First-principles data

Cu in Fm-3m, cubic, brittle cleavage along a (100) sheet of Mg solutes occupying Cu lattice sites, 3.92 Mg atoms/nm² (1 per 4 primitive surface cells), charge-neutral supercell, cleaved between atomic layers 1.79 Å apart by DFT-r2SCAN (remark: not checked against measurements) => W_sep(with Mg) − W_sep(pure) per Mg atom for rigid cleavage -0.42 eV, theoretical cohesive strength for rigid-block separation 21.2 GPa, relative change in peak traction with respect to the pure crystal -9.7 %